Formula & System & Method & Remark & Result \\
\hline
free-standing ZrO2 slab (parent phase: polar orthorhombic Pca21, orientation: (001), cation layers: 3) & [001] polar axis, 1×2 in-plane supercell, 1 extra O²⁻ on the positive surface and 1 missing from the negative surface per 53 Å² & r2SCAN+rVV10 & not checked against measurements; it may have no barrier to the lower form; rough, as the bare film leaves this phase; only metastable & energy of the modified slab minus that of the bare slab, per pair of charges added to the faces 2.973 eV \\
free-standing Hf0.5Zr0.5O2 slab (parent phase: polar orthorhombic Pca21, orientation: (001), cation layers: 4) & [001] polar axis, Hf and Zr on alternating atomic planes, adsorption of 2 H2O per face plus transfer of 1 H⁺ from the positive to the negative face in each 26 Å² cell & PBEsol on r2SCAN+rVV10 geometries & not checked against measurements; rough, as the bare film leaves this phase & total adsorption energy E_ads of H2O per cell, referenced to the clean film (negative = exothermic) -5.772 eV \\
free-standing HfO2 slab (parent phase: polar orthorhombic Pca21, orientation: (001), cation layers: 8) & polar c axis, F⁻ adsorption on the positive face and F-for-O substitution on the negative face, 1 of each per 26 Å² surface cell & r2SCAN+rVV10 & not checked against measurements; rough, as the bare film leaves this phase & E(modified film + released H2O) − E(bare film + consumed HF), per pair of charges added to the faces -1.533 eV \\